We ran r2SCAN on the (001) surface of TiSi2O6 (C2) and found that its surface formation energy is 0.6 J/m2. We ran r2SCAN+rVV10 on Rb₃I₂Br(103) (Immm, no. 71) and found that its surface formation energy is 0.1 J/m2. We ran r2SCAN on the (331) surface of MgPt6Cu (Fm-3m) and found that its surface formation energy is 1.9 J/m2. When V₂In₂O₇(201̄) (C2/m, no. 12) is calculated with r2SCAN+U+rVV10, the surface formation energy is 1.1 J/m2. When Pt₂Pd₃La(041) (Cmmm, no. 65) is calculated with LDA, the surface formation energy is 1.8 J/m2. We ran r2SCAN on IrCs₃F₇(110) (P4/mbm, no. 127) and found that its surface formation energy is 0.2 J/m2. We ran r2SCAN on Fe₉Sc₂Th(101̄4) (R3̄m, no. 166) and found that its surface formation energy is 2.1 J/m2. When FeB-type titanium monosilicide(110) is calculated with r2SCAN, the surface formation energy is 1.9 J/m2.